Simulation summary

HSE06 + one-dimensional multiphonon theory gives Au on Si's site in 3C-SiC [F-43m] (net spin 3 μB at charge 0 and 2 μB at charge -1) (remark: the spin is unsure; from an extrapolated curve; such values missed their lab check badly, and real capture can be far faster) an electron capture cross section by direct multiphonon emission at 300 K for the defect in charge state 0 of 5.7e-16 cm², an electron capture cross section by direct multiphonon emission at 150 K for the defect in charge state 0 of 6e-16 cm², an electron capture cross section by direct multiphonon emission at 450 K for the defect in charge state 0 of 6.5e-16 cm², a Cn (300 K, direct multiphonon capture, defect charge q = 0 before capture) of 1.2e-08 cm³/s and an activation energy of the electron capture cross-section near 300 K, charge state 0 of 0.00 eV.
DD-r2SCAN + one-dimensional multiphonon theory with HSE06 coupling gives Cu in an interstitial position (Cu_i) in α-Al2O3 [R-3c] (net spin 1 μB at charge 0 and 0 μB at charge -1, in a metastable form at charge 0) (remark: one charge is never the lowest (negative U); one vibration describes it poorly; from an extrapolated curve; near or past the s-wave limit, so it only shows fast capture; such values missed their lab check badly, and real capture can be far faster) an electron capture cross section by direct multiphonon emission at 300 K for the defect in charge state 0 of 3.6e-13 cm².
HISS + one-dimensional multiphonon theory with HSE06 coupling predicts that Mg on Hf's site next to interstitial H in monoclinic HfO2 [P21/c] (net spin 1 μB at charge 0 and 0 μB at charge -1) (remark: one charge is never the lowest (negative U); the host also self-traps holes; from an extrapolated curve; near or past the s-wave limit, so it only shows fast capture; such values missed their lab check badly, and real capture can be far faster) has a σp (direct multiphonon, 300 K, q = -1) of 3.5e-13 cm².
r2SCAN + one-dimensional multiphonon theory with HSE06 coupling gives Ti on Ga's site next to a vacancy of O in beta-Ga2O3 [C2/m] (on the Ga site with 6 O neighbours at a mean 2.00 Å and the O site with 3 Ga neighbours at a mean 1.87 Å, net spin 1 μB at charge +2 and 0 μB at charge +1, in a metastable form at charge +2) (remark: one charge is never the lowest (negative U); the pair isn't bound at some charges; other routes probably dominate; such values missed their lab check badly, and real capture can be far faster) an electron capture cross section by direct multiphonon emission at 300 K for the defect in charge state +2 of 1.1e-14 cm².